First-principles data

compound	symmetry	system	functional	result	experiment
Rb₈Sb₂S	Immm, #71	121Sb Mössbauer effect	r2SCAN+rVV10	chemical isomer shift of antimony with respect to InSb 1.03 mm/s; nuclear quadrupole coupling constant of antimony 2.62 mm/s; principal component of the electric field gradient at the antimony site -5.98 ×10²¹ V/m²; EFG asymmetry parameter η at the Sb site 0.53	-
Zn₈Mg₃Y	P3m1, #156	-	r2SCAN	Im ε_inter at ħω = 3 eV 15; Im ε_inter at ħω = 5 eV 3.2	-
CaSr₅O₆	C2/m, #12	-	r2SCAN	energy above the convex hull 17 meV/atom; cohesion energy 5.34 eV atom⁻¹; crystallographic density Dx 4.78 g/cm^3	-
Ag₂Mg₆Ba	P4/mmm, #123	-	r2SCAN	distance between the nearest magnesium and silver atoms 2.84 Å; minimum Mg–Mg interatomic distance 3.16 Å; distance between the nearest barium and silver atoms 3.57 Å	-
SnCoTb	Pnma, #62	-	r2SCAN	occupation n_5p per Sn atom 3.2; barycentre of the filled part of the Sn 5p band referenced to the Fermi energy -2.68 eV	-
Cu₅Pt₂	C2/m, #12	-	r2SCAN	intraband plasma frequency 5.57 eV; r.m.s. Fermi speed 7.16 ×10⁵ m/s; ρλ 11.9 ×10⁻¹⁶ Ω m²; plasma frequency along the direction where it is lowest 5.31 eV; maximum plasma frequency 6.07 eV; ρ0λ along the best axis 10.8 ×10⁻¹⁶ Ω m²	-
Pt₂CrTa	P4/mmm, #123	-	r2SCAN	reflectance (λ = 450 nm) 55 %; reflectance (λ = 550 nm) 56 %; reflectance (λ = 633 nm) 54 %; reflectance (λ = 650 nm) 53 %	-
Fe₃CrAs₄	Pm, #6	-	r2SCAN	G 65.2 GPa; elastic modulus (E) 151 GPa; lateral contraction ratio ν 0.16; crystallographic density Dx 7.25 g/cm^3; hydrostatic bulk modulus 73.4 GPa; elastic anisotropy index Aᵁ 0.59	-
GaCs₂BSe₄	C2, #5	-	r2SCAN+rVV10	VB1–VB2 splitting 0.22 eV	-
Ag₃In₂As₃O₁₂	C2/c, #15	-	r2SCAN	elastic stiffness C44 32.8 GPa; elastic stiffness C55 37.9 GPa; elastic stiffness C66 22.7 GPa; elastic stiffness C15 17.8 GPa; elastic stiffness C25 7.1 GPa; elastic stiffness C35 -0.5 GPa	-
Ta2Ni2Rh	P4/mbm	-	r2SCAN	density of states at the Fermi level with spin-orbit coupling 0.34 per eV per atom; E_coh (SOC) 6.27 eV atom⁻¹	-
Ti5CoPd4	Pmm2	-	r2SCAN	density of states at the Fermi energy 0.90 per eV per atom	-
BiTlRbCs	Imm2, #44	-	HSE06	calculated direct gap Eg^dir 0.87 eV; calculated band gap including spin-orbit coupling 0.00 eV	-
YTeAt	Pmmn, #59	-	r2SCAN+rVV10 shifted to the HSE06 gap	n (E ∥ a, λ = 589 nm) 2.86; refractive index at 589 nm for light polarized along b 3.00; nc(589 nm) 2.67	-
NaGa3O2F6	P-3m1	-	HSE06	calculated direct gap Eg^dir 6.27 eV; calculated band gap including spin-orbit coupling 6.27 eV	-
V₃CeBa₄O₁₂	Im-3m, #229	-	r2SCAN+U	energy above the convex hull 111 meV/atom; crystallographic density Dx 6.37 g/cm^3	-
LiZrCoGe	F-43m	-	r2SCAN+SOC	energy separation of the spin-split valence bands 0.00 meV; VB spin-splitting coefficient α 0.07 eV Å; spin splitting ΔCB 0.00 meV	-
ZrTiIr2Sb2	Pm	-	r2SCAN	volume 20.2 Å³ per atom	-
Cu₁₅Mn₂La₂	R-3m, #166	-	r2SCAN	volume 14.3 Å³ per atom	-
Au₂GeS₃	Cmc2₁, #36	-	r2SCAN+rVV10	elastic stiffness C11 20.9 GPa; elastic stiffness C12 17.7 GPa; elastic stiffness C13 18.4 GPa; elastic stiffness C22 61.5 GPa; elastic stiffness C23 33.3 GPa; elastic stiffness C33 51.7 GPa	-
Pd₂Ca₃Sb₃	Cmcm, #63	-	r2SCAN	Ca 3d PDOS at EF (states/eV/Ca atom) 0.16; Pd 4d PDOS at EF (states/eV/Pd atom) 0.21; Sb 5s PDOS at EF (states/eV/Sb atom) 0.018; Sb 5p PDOS at EF (states/eV/Sb atom) 0.33	-
CuNa₂Si₄O₁₀	P-1, #2	-	r2SCAN	G 37.5 GPa; elastic modulus (E) 92.5 GPa; lateral contraction ratio ν 0.23; crystallographic density Dx 2.97 g/cm^3; hydrostatic bulk modulus 47.3 GPa; elastic anisotropy index Aᵁ 1.8	density = 2.9 g/cm³ (litidionite type, triclinic, single crystal)
Ga₃Y₂	Cmcm, #63	-	r2SCAN	Bader volume averaged over Y sites 17.5 Å³; Bader volume averaged over Ga sites 25.2 Å³	-
OsAg₃Br₂Cl₆	C2/m, #12	-	r2SCAN+rVV10	formation energy -0.61 eV atom⁻¹	-